amorphous InGaZnO4 (cooled at 270 K/ps), In atom (bonded to 6 O; 3.98 Å from the defect) at an O vacancy (charge +2; the missing O was bonded to 2 In and 2 Zn; nearest metals In at 2.2 Å, In at 2.4 Å, Zn at 2.7 Å, Zn at 2.9 Å and Zn at 3.1 Å) by HSE06 on r2SCAN geometries (remark: such values missed their lab check, which had only other elements; a learned potential made the glass; the sign means little, as η is near 1) → quadrupole coupling C_Q of ¹¹⁵In -277 MHz